Simulation summary

formula	method	remark	result
cubic NaBr(100)/trigonal MgAl₂C₂(0001)	r2SCAN+rVV10	-	ideal work of separation (W_sep) 0.292 J m-2; minimum atom–atom distance between film and substrate 3.10 Å; interface dipole potential -0.126 eV
rhombohedral In₆WO₁₂(112̄0) on a tetragonal Cs₂HgO₂(001) substrate	r2SCAN+rVV10 with HSE06 band edges	-	valence band discontinuity ΔE_v (positive if higher in In₆WO₁₂) -0.439 eV; conduction band discontinuity ΔE_c (positive if higher in In₆WO₁₂) -0.127 eV
rhombohedral ZrCl₂(0001) on a cubic BaSnO₃(100) substrate	r2SCAN+rVV10 with HSE06 band edges	-	valence band discontinuity ΔE_v (positive if higher in ZrCl₂) 1.86 eV; conduction band discontinuity ΔE_c (positive if higher in ZrCl₂) 0.643 eV
cubic LaAlO₃(110) on a monoclinic Cu₂GeSe₃(010) substrate	r2SCAN+rVV10 with HSE06 band edges	-	valence band discontinuity ΔE_v (positive if higher in LaAlO₃) -3.83 eV; conduction band discontinuity ΔE_c (positive if higher in LaAlO₃) 0.559 eV
Fm-3m Al(110) on Fd-3m La2Hf2O7(110)	r2SCAN+rVV10	-	minimum atom–atom distance between film and substrate 1.82 Å; interface dipole potential 1.92 eV
cubic TiRu(110)/trigonal B₂O₃(011̄1)	r2SCAN+rVV10	this method failed a lab check: work of separation	ideal work of separation (W_sep) 1.06 J m-2
Pm-3m TmAu(100) on Pm-3m FeNi3(100), fit 3	r2SCAN+rVV10	-	ideal work of separation (W_sep) 3.96 J m-2; minimum atom–atom distance between film and substrate 2.74 Å; contact potential difference -1.09 eV
R-3m Ba2PCl(10-14) on P4/nmm BaHfN2(001)	r2SCAN+rVV10 with HSE06 band edges	-	valence band discontinuity ΔE_v (positive if higher in Ba₂PCl) -0.324 eV; conduction band discontinuity ΔE_c (positive if higher in Ba₂PCl) -0.651 eV